Calculated properties

Compound; Space group; Case; Functional; Remark; Result
ordered Ga0.25Al0.75P0.75As0.25(11-20) slab; R3m; 9.7 Å film; GGA-PBEsol; -; E_vac − E_CBM 4.66 eV
Cu3Se2; Cm; Cl_Se center, 1 in 12; GGA-PBE; doubtful; near-Fermi-level density of states (DOS, window half-width ≈ 0.4 eV) 0.511 states/eV per atom